Calculated properties

formula & system & functional & remark & result \\
\hline
clean (110)-oriented RuAl surface & surface Ru atom (bonded to 6 Al and 4 Ru, and to I of the adsorbate; 0.1 Å above the adsorbate-free surface's top heavy atom; one of 2 alike) beside reacted HI (split into I (on Ru) and H (on Ru)), coverage 1.00 per nm² & RPBE ΔSCF on r2SCAN+rVV10 geometries & its lab check passed, but had no case like this; its calibration, in a metal, may not carry over; other products may be lower & Ru 3d5/2 binding energy (referenced to the Fermi level, calibrated to one measured line) 278.74 eV \\
gas-phase addition reaction of WOF$_4$ with HI giving W(OH)F$_4$I & - & ωB97X-D3(BJ) & - & Hirshfeld charge at the W center of the product 0.85 e \\